Computed values

Calculations on Cs(Rb) (5-fold site) in Rb₂SiS₃ (C2/m, monoclinic) (1 in 12) with HSE06 (remark: doubtful: it includes the strain energy of another functional's geometry) yield an energy of substitution of -0.1 eV.
With HSE06, we obtain for neutral V(S) (next to 2 Au) in AuLaS₂ (Pc, monoclinic) (32-atom cell, from the pure elements) an E_form of 2.5 eV.